Simulation summary

a-InGaZnO<sub>4</sub> model prepared by cooling at 270 K/ps, O atom (bonded to 2 In and 2 Zn; 3.88 Å from the defect) at interstitial H (charge -1; as a hydroxyl; nearest metals In at 2.5 Å, In at 2.5 Å, In at 2.8 Å, Zn at 2.8 Å and In at 3.0 Å) by DFT-r2SCAN (remark: such values missed their lab check; a learned potential made the glass; metals trap two of the electrons, and in HSE06 such forms are almost never as stable as charge +1) → C_Q(¹⁷O) 3.57 MHz, quadrupole asymmetry parameter η 0.74